| Formula | Symmetry | Theory | Result |
|---|---|---|---|
| double perovskite AlCa$_2$NbO$_6$ | - | r2SCAN | effective mass of holes at 20° to the ab-plane normal 3.7 m0; hole effective mass at 20° from the a axis 4.4 m0; hole effective mass along b 4.8 m0 |
| Cu$_2$HgMnSe$_4$ | I-42m, tetragonal | r2SCAN | nearest-neighbour Cu–Se distance 2.39 Å; nearest-neighbour Mn–Se distance 2.44 Å; nearest-neighbour Hg–Se distance 2.67 Å |
| Ca$_5$O$_{12}$P$_3$ | P6$_3$/m, hexagonal | r2SCAN | E$_{form}$ -3.08 eV per atom |
| NpRb$_2$SrTe$_4$ | P2/m, monoclinic | r²SCAN+rVV10 shifted to the HSE06 gap | refractive index extrapolated to infinite wavelength 2.46; electronic contribution to the dielectric constant 6.05; refractive index at 589 nm 2.53; optical birefringence (λ → ∞) 0.272; refractive-index anisotropy at 589 nm 0.418; absorption threshold for vertical transitions at α = 1 μm⁻¹ 1.40 eV |
| Ir$_3$YZr$_2$ | P4/mmm, tetragonal | r2SCAN | nearest-neighbour Zr–Ir distance 2.76 Å; nearest-neighbour Y–Ir distance 3.08 Å |
| TiFeRh2 | P4/mmm | r2SCAN | theoretical density 9.33 g/cc |
| FeGaIr$_2$ | Fm-3m, cubic | r2SCAN | occupation n_5d per Ir atom 8.1; Ir 5d-band center vs. E$_F$ (occupied states) -3.81 eV; occupation n_3d per Fe atom 6.4; Fe 3d-band center vs. E$_F$ (occupied states) -4.46 eV; occupation n_4s per Ga atom 1.2; Ga 4s-band center vs. E$_F$ (occupied states) -8.69 eV |
| Ag$_4$Ga$_3$La$_2$Zn | P-4m2, tetragonal | r2SCAN | absorptive part of the interband relative permittivity at 0.5 eV 92; absorptive part of the interband relative permittivity at 0.75 eV 42; absorptive part of the interband relative permittivity at 1 eV 29; absorptive part of the interband relative permittivity at 1.25 eV 21; absorptive part of the interband relative permittivity at 1.5 eV 17; absorptive part of the interband relative permittivity at 2 eV 13 |
| Heusler GeMnPd$_2$ | - | r2SCAN | mean atoms-in-molecules (AIM) basin volume for Pd 16.9 Å^3; mean atoms-in-molecules (AIM) basin volume for Mn 10.7 Å^3; mean atoms-in-molecules (AIM) basin volume for Ge 14.7 Å^3 |
| Nb$_2$Rh$_5$Zr | Pbam, orthorhombic | r2SCAN | nearest-neighbour Nb–Rh distance 2.60 Å; nearest-neighbour Zr–Rh distance 2.70 Å |
| CsLuO$_7$P$_2$ | P2$_1$/c, monoclinic | r2SCAN | elastic tensor component C$_{11}$ 65.6 GPa; elastic tensor component C$_{12}$ 29.6 GPa; elastic tensor component C$_{13}$ 24.9 GPa; elastic tensor component C$_{22}$ 83.1 GPa; elastic tensor component C$_{23}$ 21.5 GPa; elastic tensor component C$_{33}$ 113 GPa |
| CoCuNiO$_4$ | Imma, orthorhombic | r²SCAN+U | average volume per atom 9.5 Å³/atom |
| TiVSi2As2 | P4mm | r2SCAN | mean imaginary dielectric constant ε₂ due to interband transitions at wavelengths of 800 to 2500 nm 18 |
| As$_2$CaCuMn | I-4m2, tetragonal | r2SCAN | Ca 3d PDOS at E$_F$ (states/eV/Ca atom) 0.12; Mn 3d PDOS at E$_F$ (states/eV/Mn atom) 0.13; Cu 3d PDOS at E$_F$ (states/eV/Cu atom) 0.084; As 4s PDOS at E$_F$ (states/eV/As atom) 0.014; As 4p PDOS at E$_F$ (states/eV/As atom) 0.29 |
| KThCl5 | C2/c | r²SCAN+rVV10 | electron effective mass along the c axis 5.9 m0 |
| AsS$_2$Sc$_4$ | Cmcm, orthorhombic | r2SCAN | mean atoms-in-molecules (AIM) basin volume for Sc 12.9 Å^3; mean atoms-in-molecules (AIM) basin volume for As 32.6 Å^3; mean atoms-in-molecules (AIM) basin volume for S 25.0 Å^3 |